DFT results

RPBE run on TiN in #225, ordered alloy with manganese at a site fraction x = 1/8 on the titanium sublattice, neutral Ti7MnN8 cell of symmetry Fm-3m, in tension along [100], other stresses relaxed finished: true tensile stress (at 15% tensile strain) = 23.7 GPa, true tensile stress (at 17.5% tensile strain) = 23.5 GPa, true tensile stress (at 20% tensile strain) = 22.5 GPa
hybrid DFT (HSE06) run on zircon (ZrSiO4), P–vacancy defect pair (PSi–VZr), charge 0, spin 1/2, about C1 symmetry, nucleus: O with 1 Si at 1.70 Å and 1 Zr at 2.38 Å, with the most spin (remark: this charge is never the stable one) finished: net p spin on the atom (in its PAW sphere) = 0.703 electrons
RPBE at r²SCAN's lattice run on monoclinic HfO2, W–H defect pair (W_Hf–H_i), charge 0, C1 symmetry, local vibrational mode: the 3rd highest of 3, a bend or wag of H across its bond to W finished: harmonic wavenumber = 1037 cm-1
DFT (r2SCAN) run on BN in #216, B vacancy (VB), total magnetization (μB): 2 for q = +1, 3 for q = 0, metastable minimum for q = +1 (remark: may be a broken-symmetry spin state; one charge would lose its carrier to a band; such barriers missed their lab check, and real ones can be far lower) finished: classical capture barrier from the configuration-coordinate curves (hole capture at charge 0) = 0.22 eV, Marcus capture barrier (hole capture at charge 0) = 0.22 eV
r²SCAN on r²SCAN+rVV10 geometries run on hydroxylated α-cristobalite SiO2(101) (single silanols, 4.9 OH/nm²), N atom (in C4H13N2OSi; bonded to 2 C and Si; one of 2 alike) of the adsorbed product of the step O-SiH(NMe2)2* + H2O2 → O-Si(NMe2)2(OH)* + H2O (earlier: SiH(NMe2)3 binds at O-H and loses NMe2 as HNMe2), adsorbed at an areal density of 0.61/nm² (remark: the product may have lower forms) finished: Bader charge of N (ground state) = -1.58 e, Bader charge of N (with the core hole, counting its charge) = -1.33 e, adsorbate's gain of Bader electrons with the core hole (which overstates the charge transfer) = 0.08, range of the initial-state N 1s shifts over the like atoms (highest less lowest) = 0.30 eV
optB88-vdW//rev-vdW-DF2 run on the reaction Ni(tmeda)(C2H5)Cl* → Ni(tmeda)(C2H4)Cl* + H* on Al-terminated Ni2Al3(10-11), tmeda: tetramethylethylenediamine (remark: this method puts whole depositions too far uphill; a bond is so stretched that an adsorbate may be little more than its pieces; a pose with a barely broken bond is lower) finished: reaction energy (each species adsorbed separately) = 0.17 eV
RPBE ΔSCF on r²SCAN+rVV10 geometries run on bare CoSi2(111) slab whose topmost trilayer is Si–Co–Si, C atom (bonded to 3 H and N; one of 4 alike) of intact adsorbed SiMe2(NMe2)2, adsorbed at an areal density of 0.91/nm² (remark: not checked against measurements; the hole is probably overscreened in this small cell) finished: core-level C 1s binding-energy shift (relative to C bonded to 3 H and N in gaseous SiMe2(NMe2)2, after adding the adsorbate-free surface's work function) = -0.03 eV
RPBE on rescaled rev-vdW-DF2 geometries run on Sn_Ti defect 3.1 Å beneath the Si/Ti-terminated (210) surface of TiSi, a > c > b (remark: the same calculation in rev-vdW-DF2 missed its lab check on pure metals) finished: substitution energy (Sn taken from solid α-Sn, Ti returned to solid Ti) = 3.91 eV, segregation energy (from the like site 5.1 Å deep, negative if this site is favored) = -0.63 eV